- gas-phase reaction ZrF4(thf) → ZrF4 + THF, thf: tetrahydrofuran: a collision-limit estimate on r2SCAN-D4//PBE0-D3(BJ) (remark: not checked against measurements) log10 of an upper bound on the high-pressure rate constant in s⁻¹ (200 °C) 7.3, log10 of an upper bound on the high-pressure rate constant in s⁻¹ (300 °C) 9.1, log10 of an upper bound on the high-pressure rate constant in s⁻¹ (400 °C) 10.3
- gas-phase reaction TiCp2(OtBu)2 → TiCp2(OtBu) + OtBu: a collision-limit estimate on r2SCAN-D4//PBE0-D3(BJ) (remark: not checked against measurements) log10 of an upper bound on the high-pressure rate constant in s⁻¹ (200 °C) -9.5, log10 of an upper bound on the high-pressure rate constant in s⁻¹ (300 °C) -4.3, log10 of an upper bound on the high-pressure rate constant in s⁻¹ (400 °C) -0.6
- gas-phase reaction SeMe(nPr) → SeMe + nPr: a collision-limit estimate on r2SCAN-D4//PBE0-D3(BJ) (remark: not checked against measurements) log10 of an upper bound on the high-pressure rate constant in s⁻¹ (200 °C) -7.0, log10 of an upper bound on the high-pressure rate constant in s⁻¹ (300 °C) -2.5, log10 of an upper bound on the high-pressure rate constant in s⁻¹ (400 °C) 0.7
- gas-phase reaction ZrBr3 → ZrBr2 + Br: a collision-limit estimate on ωB97M(2)//PBE0-D3(BJ) (remark: not checked against measurements; a ground state's spin is unsure) log10 of an upper bound on the high-pressure rate constant in s⁻¹ (200 °C) -32.0, log10 of an upper bound on the high-pressure rate constant in s⁻¹ (300 °C) -23.4, log10 of an upper bound on the high-pressure rate constant in s⁻¹ (400 °C) -17.4
- gas-phase reaction ZrCp2Cl2 → ZrCp2Cl + Cl: a collision-limit estimate on ωB97M(2)//PBE0-D3(BJ) (remark: not checked against measurements) log10 of an upper bound on the high-pressure rate constant in s⁻¹ (200 °C) -29.9, log10 of an upper bound on the high-pressure rate constant in s⁻¹ (300 °C) -21.7, log10 of an upper bound on the high-pressure rate constant in s⁻¹ (400 °C) -15.9
- the gas-phase reaction RuCpCl(CO)2 → RuCpCl(CO) + CO: a collision-limit estimate on ωB97M-V//PBE0-D3(BJ) (remark: not checked against measurements) log10 of an upper bound on the high-pressure rate constant in s⁻¹ (200 °C) 2.4, log10 of an upper bound on the high-pressure rate constant in s⁻¹ (300 °C) 5.1, log10 of an upper bound on the high-pressure rate constant in s⁻¹ (400 °C) 7.0
- gas-phase reaction Ti(NHtBu)4 → Ti(NHtBu)3 + NHtBu: a collision-limit estimate on ωB97M-V//PBE0-D3(BJ) (remark: not checked against measurements) log10 of an upper bound on the high-pressure rate constant in s⁻¹ (200 °C) -15.7, log10 of an upper bound on the high-pressure rate constant in s⁻¹ (300 °C) -9.3, log10 of an upper bound on the high-pressure rate constant in s⁻¹ (400 °C) -4.8
- gas-phase reaction [Ga(vinyl)Cl2]2 → 2 Ga(vinyl)Cl2: a collision-limit estimate on ωB97M-V//PBE0-D3(BJ) (remark: not checked against measurements) log10 of an upper bound on the high-pressure rate constant in s⁻¹ (200 °C) 9.2, log10 of an upper bound on the high-pressure rate constant in s⁻¹ (300 °C) 11.0, log10 of an upper bound on the high-pressure rate constant in s⁻¹ (400 °C) 12.2
- the gas-phase reaction WCl3(OiPr)3 → WCl3(OiPr)2 + OiPr: a collision-limit estimate on r2SCAN-D4//PBE0-D3(BJ) (remark: not checked against measurements) log10 of an upper bound on the high-pressure rate constant in s⁻¹ (200 °C) -13.5, log10 of an upper bound on the high-pressure rate constant in s⁻¹ (300 °C) -7.5, log10 of an upper bound on the high-pressure rate constant in s⁻¹ (400 °C) -3.3
- the gas-phase reaction SnH3Cl → SnH3 + Cl: a collision-limit estimate on PBE0-D3(BJ) (remark: not checked against measurements) log10 of an upper bound on the high-pressure rate constant in s⁻¹ (200 °C) -25.8, log10 of an upper bound on the high-pressure rate constant in s⁻¹ (300 °C) -18.4, log10 of an upper bound on the high-pressure rate constant in s⁻¹ (400 °C) -13.3
- the gas-phase reaction GeH3(tBu) → GeH3 + tBu: a collision-limit estimate on CCSD(T)//PBE0-D3(BJ) (remark: not checked against measurements) log10 of an upper bound on the high-pressure rate constant in s⁻¹ (200 °C) -13.3, log10 of an upper bound on the high-pressure rate constant in s⁻¹ (300 °C) -7.6, log10 of an upper bound on the high-pressure rate constant in s⁻¹ (400 °C) -3.6
- the gas-phase reaction GaMe(NMe2)2 → GaMe(NMe2) + NMe2: a collision-limit estimate on ωB97M-V//PBE0-D3(BJ) (remark: not checked against measurements) log10 of an upper bound on the high-pressure rate constant in s⁻¹ (200 °C) -14.9, log10 of an upper bound on the high-pressure rate constant in s⁻¹ (300 °C) -8.9, log10 of an upper bound on the high-pressure rate constant in s⁻¹ (400 °C) -4.7
- the gas-phase reaction SiF3(hfac) → SiF3 + hfac, hfac: hexafluoroacetylacetonato: a collision-limit estimate on r2SCAN-D4//PBE0-D3(BJ) (remark: not checked against measurements) log10 of an upper bound on the high-pressure rate constant in s⁻¹ (200 °C) -27.1, log10 of an upper bound on the high-pressure rate constant in s⁻¹ (300 °C) -18.7, log10 of an upper bound on the high-pressure rate constant in s⁻¹ (400 °C) -12.8
- gas-phase reaction ZrCl(NH2)3 → Zr(NH2)3 + Cl: a collision-limit estimate on ωB97M(2)//PBE0-D3(BJ) (remark: not checked against measurements) log10 of an upper bound on the high-pressure rate constant in s⁻¹ (200 °C) -39.4, log10 of an upper bound on the high-pressure rate constant in s⁻¹ (300 °C) -29.6, log10 of an upper bound on the high-pressure rate constant in s⁻¹ (400 °C) -22.8
- gas-phase reaction ReCp(CO)2(OH2) → ReCp(CO)2 + H2O: a collision-limit estimate on ωB97M(2)//PBE0-D3(BJ) (remark: not checked against measurements) log10 of an upper bound on the high-pressure rate constant in s⁻¹ (200 °C) 5.8, log10 of an upper bound on the high-pressure rate constant in s⁻¹ (300 °C) 7.8, log10 of an upper bound on the high-pressure rate constant in s⁻¹ (400 °C) 9.2
- gas-phase reaction Se(nPr)2 → Se(nPr) + nPr: a collision-limit estimate on ωB97M-V//PBE0-D3(BJ) (remark: not checked against measurements) log10 of an upper bound on the high-pressure rate constant in s⁻¹ (200 °C) -8.6, log10 of an upper bound on the high-pressure rate constant in s⁻¹ (300 °C) -3.5, log10 of an upper bound on the high-pressure rate constant in s⁻¹ (400 °C) 0.1
- gas-phase reaction GaF3 → GaF2 + F: a collision-limit estimate on CCSD(T)//PBE0-D3(BJ) (remark: not checked against measurements) log10 of an upper bound on the high-pressure rate constant in s⁻¹ (200 °C) -38.4, log10 of an upper bound on the high-pressure rate constant in s⁻¹ (300 °C) -28.6, log10 of an upper bound on the high-pressure rate constant in s⁻¹ (400 °C) -21.8
- gas-phase reaction TaI4 → TaI3 + I: a collision-limit estimate on ωB97M(2)//PBE0-D3(BJ) (remark: not checked against measurements) log10 of an upper bound on the high-pressure rate constant in s⁻¹ (200 °C) -16.5, log10 of an upper bound on the high-pressure rate constant in s⁻¹ (300 °C) -10.5, log10 of an upper bound on the high-pressure rate constant in s⁻¹ (400 °C) -6.4
- the gas-phase reaction ZrF4(NCMe) → ZrF4 + MeCN, NCMe: acetonitrile: a collision-limit estimate on r2SCAN-D4//PBE0-D3(BJ) (remark: not checked against measurements) log10 of an upper bound on the high-pressure rate constant in s⁻¹ (200 °C) 8.9, log10 of an upper bound on the high-pressure rate constant in s⁻¹ (300 °C) 10.3, log10 of an upper bound on the high-pressure rate constant in s⁻¹ (400 °C) 11.2
- gas-phase reaction SiEt(OMe)3 → Si(OMe)3 + Et: a collision-limit estimate on ωB97M(2)//PBE0-D3(BJ) (remark: not checked against measurements) log10 of an upper bound on the high-pressure rate constant in s⁻¹ (200 °C) -23.5, log10 of an upper bound on the high-pressure rate constant in s⁻¹ (300 °C) -15.9, log10 of an upper bound on the high-pressure rate constant in s⁻¹ (400 °C) -10.6
- gas-phase reaction SiH3(OH) → SiH3 + OH: a collision-limit estimate on ωB97M-V//PBE0-D3(BJ) (remark: not checked against measurements) log10 of an upper bound on the high-pressure rate constant in s⁻¹ (200 °C) -39.2, log10 of an upper bound on the high-pressure rate constant in s⁻¹ (300 °C) -29.3, log10 of an upper bound on the high-pressure rate constant in s⁻¹ (400 °C) -22.4
- the gas-phase reaction ZrCl3(dmp) → ZrCl3 + dmp, dmp: 3-dimethylaminopropyl: a collision-limit estimate on ωB97M(2)//PBE0-D3(BJ) (remark: not checked against measurements) log10 of an upper bound on the high-pressure rate constant in s⁻¹ (200 °C) -20.3, log10 of an upper bound on the high-pressure rate constant in s⁻¹ (300 °C) -13.1, log10 of an upper bound on the high-pressure rate constant in s⁻¹ (400 °C) -8.1
- the gas-phase reaction [Mo(OEt)5]2 → 2 Mo(OEt)5: a collision-limit estimate on ωB97M(2)//PBE0-D3(BJ) (remark: not checked against measurements; a ground state's spin is unsure) log10 of an upper bound on the high-pressure rate constant in s⁻¹ (200 °C) 6.3, log10 of an upper bound on the high-pressure rate constant in s⁻¹ (300 °C) 8.9, log10 of an upper bound on the high-pressure rate constant in s⁻¹ (400 °C) 10.8
- the gas-phase reaction MoCl5(NEt2) → MoCl5 + NEt2: a collision-limit estimate on PBE0-D3(BJ) (remark: not checked against measurements) log10 of an upper bound on the high-pressure rate constant in s⁻¹ (200 °C) 6.2, log10 of an upper bound on the high-pressure rate constant in s⁻¹ (300 °C) 8.6, log10 of an upper bound on the high-pressure rate constant in s⁻¹ (400 °C) 10.2